Calculated properties

elementary step CH<sub>3</sub>CH<sub>2</sub>OH* + * → CH<sub>3</sub>CH<sub>2</sub>O* + H* on Mo(110); RPBE//rev-vdW-DF2 (remark: not checked against measurements); reaction energy (each species adsorbed separately): -1.41 eV
protonation of adsorbed acac by CH<sub>3</sub>OH* to form Hacac* and CH<sub>3</sub>O* on Rh(211), Hacac: acetylacetone (enol), acac: acetylacetonate; rev-vdW-DF2 (remark: not checked against measurements); reaction energy (each species adsorbed separately): -0.26 eV
the reaction CH3NH2* → CH3* + NH2* on Al/Ni-terminated NiAl(110); RPBE//rev-vdW-DF2 (remark: not checked against measurements); reaction energy (each species adsorbed separately): 0.64 eV
reaction TaBr<sub>5</sub>* + AlI<sub>2</sub>* → TaBr<sub>4</sub>* + AlBrI<sub>2</sub>* on the Al-terminated Al<sub>3</sub>Ta(110) surface; r2SCAN+rVV10//rev-vdW-DF2 (remark: this method puts whole depositions too far uphill); reaction energy (each species adsorbed separately): -1.40 eV
reaction IrCp(CO)* → Ir(CO)* + (Cp)* on Ir(111); rev-vdW-DF2 (remark: this method puts whole depositions too far uphill); reaction energy (each species adsorbed separately): 0.10 eV
elementary step CH<sub>3</sub>C(CH)C(CH<sub>2</sub>)(CH<sub>3</sub>)O* + * → CH<sub>3</sub>C(C)C(CH<sub>2</sub>)(CH<sub>3</sub>)O* + H* on Ru(0001); RPBE//rev-vdW-DF2 (remark: not checked against measurements); reaction energy (each species adsorbed separately): -0.55 eV
elementary step SiCl<sub>3</sub>CH<sub>3</sub>* + * → SiCl<sub>2</sub>CH<sub>3</sub>* + Cl* on Ni(111); optB88-vdW//rev-vdW-DF2 (remark: not checked against measurements); reaction energy (each species adsorbed separately): -1.26 eV
amorphous WO3 with 4.1 OH per nm² (a model of tungsten's native oxide), reaction OH* + BuSH → SBu* + H2O (BuSH = butanethiol), 1.46 nm² cell; optB88-vdW//r2SCAN+rVV10 (remark: not checked against measurements; one patch of a glass that a learned potential made); reaction energy (from the separated reactants to the separated products): -0.24 eV
low-k organosilicate glass (SiCOH) with a 2:3 CH3:Si ratio (Si<sub>27</sub>C<sub>18</sub>O<sub>45</sub>H<sub>54</sub> supercell), reaction Si-O + H2 → Si-H + H-O of one molecule with one Si-O bond, single site chosen for a low-energy transition state: bond length 1.64 Å, Si under attack with 3 O and 1 C neighbors, departing O with 2 Si neighbors and a bond angle of 127°; r2SCAN+rVV10 (remark: this method missed its lab check on reaction energies; the glass is a bond-switching model); reaction energy (from the free gas and the empty glass, negative if favourable): 1.07 eV
amorphous SiO<sub>2</sub> with 4.1 Si-CH<sub>3</sub> groups/nm², reaction Ru(tmm)(CO)3 → Ru(tmm)(CO)2* + CO (Ru(tmm)(CO)3 = tricarbonyl(trimethylenemethane)ruthenium), 1.45 nm² supercell; ωB97M-V//r2SCAN+rVV10 (remark: not checked against measurements; may include the release of crowding strain; one patch of a glass that a learned potential made; the slab may have a lower form); reaction energy (from the separated reactants to the adsorbed products): 0.61 eV; reaction energy (from the separated reactants to the separated products): 0.83 eV; desorption energy of the gaseous product: 0.23 eV
a-Al<sub>2</sub>O<sub>3</sub> (7.2 OH/nm²), reaction [C4H12NSi]* + Ru(tmm)(CO)3 → [C4H12NSi]Ru(tmm)(CO)2* + CO (Ru(tmm)(CO)3 = tricarbonyl(trimethylenemethane)ruthenium) at a full inhibitor layer of bis(dimethylamino)dimethylsilane (bound by SiMe2(NMe2)2 + H* → SiC4H12N* + C2H7N; 1.8 per nm²), less one molecule per cell,, 1.11 nm² supercell; ωB97M-V//r2SCAN+rVV10 (remark: not checked against measurements; one patch of a glass that a learned potential made; the slab has a lower form); reaction energy (from the separated reactants to the adsorbed products): 0.13 eV; reaction energy (from the separated reactants to the separated products): 0.42 eV
Al(CH<sub>3</sub>CH(CH<sub>2</sub>)CH<sub>3</sub>)(Me-amd)_ad → Al(Me-amd)_ad + CH<sub>3</sub>CH(CH<sub>2</sub>)CH<sub>3</sub>_ad on an IrAl(110) slab with a mixed Al/Ir top layer, Me-amd: N,N'-dimethylacetamidinate; r2SCAN+rVV10//rev-vdW-DF2 (remark: this method puts whole depositions too far uphill); reaction energy (each species adsorbed separately): -0.20 eV